Crystal & Space group & System & observed & Theory & Result \\
\hline
rock-salt quicklime & - & - & smallest direct gap = 6.88 eV (NaCl type, single crystal, 2 K, direct gap at X point) & HSE06@PBE & computed minimum direct band gap 5.993 eV \\
(100) Cd2ZnS3 surface & C2, monoclinic & film thickness 6.0 Å & - & revPBE & CBM depth below vacuum 3.83 eV \\